{"compound": "O vacancy near the Si(001)/SiO2 boundary (model no. 3)", "system": "a-SiO2 side, 5.6 Å from interface 1, site with 2 Si nearest neighbors", "method": "HISS", "remark": "one site in one model; one charge is only metastable; the same calculation in HSE06 missed its lab check", "defect level (+2/0) above E_V of silicon [eV]": -0.55}
{"compound": "an O vacancy with added H near the interface of Si4O5N2 on Si(001)", "system": "0.3 Å into the amorphous Si4O5N2 from interface 1", "method": "HISS", "remark": "one site in one model; its depth differs with its charge; the same calculation in HSE06 missed its lab check", "defect level (0/-1) above E_V of silicon [eV]": 1.29}
{"compound": "a Ge vacancy near the interface of pseudomorphic Si0.75Ge0.25 on Si(001)", "system": "3.4 Å into the Si0.75Ge0.25 from interface 1, at a site bonded to 2 Ge + 2 Si", "method": "hybrid DFT (HSE06)", "remark": "one site in one model; one charge is only metastable; includes a wider rearrangement of the stack; this method missed its lab check", "defect level (+1/0) above E_V of silicon [eV]": -0.03, "(+1/0) charge transition level below the CBM of Si [eV]": 1.16}
{"compound": "near-interface Si vacancy in Si3N4/Si(001)", "system": "site with 4 bonded Si neighbours, 3.8 Å into Si from interface 2", "method": "hybrid DFT (HSE06)", "remark": "one site in one model; one charge is only metastable; includes a wider rearrangement of the stack; this method missed its lab check", "defect level (-1/-2) above E_V of silicon [eV]": 1.27, "(-1/-2) charge transition level below the CBM of Si [eV]": -0.14, "E(-1/-2) − E_V, with E_V of amorphous Si3N4 [eV]": 2.67, "(-1/-2) charge transition level below the CBM of amorphous Si3N4 [eV]": 1.77}